Calculated properties

[PBE+D3(BJ)] ZrSeTe (No. 156): heat of formation = -1.11 eV atom⁻¹